the gas-phase reaction Sr(NEt2)2 → SrH(NEt2) + EtN=CHMe was studied in transition-state theory on CCSD(T)//PBE0-D3(BJ) (remark: not checked against measurements; the saddle lies below the separated products), where its common logarithm of the unimolecular rate coefficient in the high-pressure limit (s⁻¹), 200 °C equals 2.3.

Within rev-vdW-DF2//r2SCAN+rVV10, the reaction N2H4 → NH2* + NH2* (dissociative adsorption) on Nb(110) clean surface (cell cross-section 1.23 nm² parallel to the surface) (remark: r2SCAN+rVV10 missed its lab check on barriers) is found to have an E_a from the adsorbed state of 0.34 eV, a saddle-point energy relative to the separated reactants of -1.21 eV and a ΔE‡_rev of 3.34 eV.